SnAu in #11 by MACE-MPA-0 (machine-learned potential) => energy relative to the P63/mmc structure 11.08 meV/atom